Calculated properties

1. surface reaction BH$_3$(ads) → BH$_2$(ads) + H(ads) on Cp-covered Mo(110) (2.3 Cp nm⁻²), 1.75 nm² cell: rev-vdW-DF2 (remark: this method missed its lab check on clean surfaces' barriers; the barrier may be too high, as the path starts above the reactants' lowest state; any barrier to entering the layer is left out) saddle-point energy with respect to the gaseous reactant -2.63 eV
2. conversion of adsorbed H$_2$O to adsorbed OH plus adsorbed hydrogen on Ru(10$\bar{1}$5) covered beforehand by 1.2 DMBD per nm², 1.69 nm² cell, dmbd: 2,3-dimethylbutadiene: optB88-vdW//rev-vdW-DF2 (remark: the same calculation in rev-vdW-DF2 missed its lab check on clean surfaces' barriers; any barrier to entering the layer is left out) saddle-point energy with respect to the gaseous reactant -0.29 eV